formula, space group, system, functional, harmonic mean of the directional hole effective masses [mₑ]
InGaS2, R3m, "sheet, 2 layers", r²SCAN+rVV10, 3.457